Computed values

With a mean-field microkinetic model on RPBE//rev-vdW-DF2 (worse than guessing on published processes), we obtain for thermal ALD of WSi2 on Si-terminated tetragonal WSi2(112) from WO2Cl2, then SiH3N(CH3)2 (doses: 10 Pa for 2 s then 100 Pa for 10 s, with 5 s purges) (remark: this model missed its lab check; some by-products' volatility is assumed; saturation is unsure, as dense layers rebuild the surface; no growth of WSi2, with solid SiO2 favoured; that may be false, as this functional puts deposition too far uphill; not yet steady) a net per-cycle Si growth at 400 °C of 0.045 atoms/nm² and a net per-cycle W growth at 400 °C of 0.023 atoms/nm².